diamond cubic silicon (Fd-3m), Cd in an interstitial position (Cd_i), in its lowest form at each charge; DD-r2SCAN; charge-state +2 relaxation volume, Fermi level pinned to the valence band edge 19.4 Å3; V_rel (q = +2, EF = CBM) 13.9 Å3; slope of defect formation energy vs. (001) biaxial tensile strain, charge state +2, Fermi level at VBM -151 meV/%; rate of change of formation energy with axial tensile strain, stress applied along [110] only, charge +2, electron chemical potential at the valence band maximum -71 meV/%
IGZO (P2/m), Al–vacancy complex (Al_Zn–V_In), with its cations ordered, in its lowest form at each charge; HSE06 hybrid DFT (remark: not checked against measurements); charge-state -1 relaxation volume, Fermi level pinned to the valence band edge -3.5 Å3; V_rel (q = -1, EF = CBM) -7.2 Å3
alpha-alumina (R-3c), C–vacancy complex (C_O–V_O), in its lowest form at each charge; HSE06 hybrid DFT (remark: not checked against measurements); charge-state +2 relaxation volume, Fermi level pinned to the valence band edge 4.5 Å3; V_rel (q = +2, EF = CBM) 20.9 Å3; slope of defect formation energy vs. (001) biaxial tensile strain, charge state +2, Fermi level at VBM -47 meV/%; strain derivative of the defect formation energy for uniaxial stress along [100] (tensile strain positive), charge state +2, EF at the VBM, minimum over defect orientations -84 meV/%; formation energy change per unit tensile strain under [100] uniaxial stress, highest value over orientations, q = +2, EF at the valence band maximum 35 meV/%
4H-silicon carbide, Ta dopant on a Si site (Ta_Si), in its lowest form at each charge; r2SCAN meta-GGA (remark: not checked against measurements); charge-state -1 relaxation volume, Fermi level pinned to the valence band edge 9.2 Å3; V_rel (q = -1, EF = CBM) 8.9 Å3; slope of defect formation energy vs. (001) biaxial tensile strain, charge state -1, Fermi level at VBM -299 meV/%; rate of change of formation energy with axial tensile strain, stress applied along [100] only, charge -1, electron chemical potential at the valence band maximum -120 meV/%
monoclinic HfO2 (P21/c), Ti on Hf's site next to interstitial F, in its lowest form at each charge; HSE06 hybrid DFT (remark: the pair may not be bound; not checked against measurements); charge-state -3 relaxation volume, Fermi level pinned to the valence band edge 6.4 Å3; V_rel (q = -3, EF = CBM) 6.2 Å3
MgO (Fm-3m), Li on Mg's site next to a vacancy of Mg, in its lowest form at each charge; r2SCAN meta-GGA (remark: not checked against measurements); charge-state -1 relaxation volume, Fermi level pinned to the valence band edge 1.1 Å3; V_rel (q = -1, EF = CBM) -8.7 Å3
wurtzite aluminum nitride, H in an interstitial position (H_i), in its lowest form at each charge; DD-r2SCAN (remark: not checked against measurements); charge-state -1 relaxation volume, Fermi level pinned to the valence band edge 4.0 Å3; V_rel (q = -1, EF = CBM) -3.1 Å3; slope of defect formation energy vs. (001) biaxial tensile strain, charge state -1, Fermi level at VBM -125 meV/%; rate of change of formation energy with axial tensile strain, stress applied along [100] only, charge -1, electron chemical potential at the valence band maximum -44 meV/%
monoclinic zirconia (P21/c), Si in an interstitial position (Si_i), in the lowest form on its migration path; DFT (PBEsol) (remark: not checked against measurements); charge-state +4 relaxation volume, Fermi level pinned to the valence band edge 6.1 Å3; V_rel (q = +4, EF = CBM) 9.9 Å3
Mo (Im-3m), In on Mo's site next to a vacancy of Mo, in the lowest form on its migration path; RPBE (remark: the same calculation in PBEsol missed its lab check); relaxation volume ΔV_rel -1.5 Å3
wurtzite gallium nitride (P63mc), F–Li complex (F_N–Li_Ga), in its lowest form at each charge; HSE06 hybrid DFT (remark: not checked against measurements); charge-state +1 relaxation volume, Fermi level pinned to the valence band edge 6.1 Å3; V_rel (q = +1, EF = CBM) 12.2 Å3; slope of defect formation energy vs. (001) biaxial tensile strain, charge state +1, Fermi level at VBM -172 meV/%; strain derivative of the defect formation energy for uniaxial stress along [100] (tensile strain positive), charge state +1, EF at the VBM, minimum over defect orientations -66 meV/%; formation energy change per unit tensile strain under [100] uniaxial stress, highest value over orientations, q = +1, EF at the valence band maximum -55 meV/%
V2AlC (P63/mmc), H migration by the interstitial mechanism, at the highest saddle for diffusion in three dimensions, H next to 1 C; r2SCAN meta-GGA (remark: rough, from a coarse k-mesh); relaxation volume ΔV_rel 2.8 Å3
MnP-type NiSi (Pnma), Mo on Ni's site; r2SCAN meta-GGA (remark: not checked against measurements); relaxation volume ΔV_rel 8.9 Å3; strain derivative of the formation energy under tensile biaxial strain in the (001) plane -50 meV/%; formation energy change per unit tensile strain under [100] uniaxial stress -75 meV/%
beta-silicon nitride, S dopant on a N site (S_N), in its lowest form at each charge; r2SCAN meta-GGA (remark: not checked against measurements); charge-state +1 relaxation volume, Fermi level pinned to the valence band edge 11.7 Å3; V_rel (q = +1, EF = CBM) 14.0 Å3; slope of defect formation energy vs. (001) biaxial tensile strain, charge state +1, Fermi level at VBM -407 meV/%; rate of change of formation energy with axial tensile strain, stress applied along [100] only, charge +1, electron chemical potential at the valence band maximum -118 meV/%
RuTi (Pm-3m), H migration by the interstitial mechanism, at the highest saddle for diffusion in three dimensions, H next to 1 Ru and 2 Ti; r2SCAN meta-GGA (remark: rough, from a coarse k-mesh); relaxation volume ΔV_rel 3.7 Å3
zincblende SiGe, P dopant on a Ge site (P_Ge), an ordered alloy, in its lowest form at each charge; HSE06 hybrid DFT (remark: not checked against measurements); charge-state +1 relaxation volume, Fermi level pinned to the valence band edge -5.3 Å3; V_rel (q = +1, EF = CBM) -8.1 Å3; slope of defect formation energy vs. (001) biaxial tensile strain, charge state +1, Fermi level at VBM 37 meV/%; rate of change of formation energy with axial tensile strain, stress applied along [110] only, charge +1, electron chemical potential at the valence band maximum 18 meV/%
HZO (Pc), Pt in an interstitial position (Pt_i), an ordered alloy, in the lowest form on its migration path; HSE06 hybrid DFT (remark: a rival form or path lies close; not checked against measurements); charge-state +2 relaxation volume, Fermi level pinned to the valence band edge 22.4 Å3; V_rel (q = +2, EF = CBM) 25.9 Å3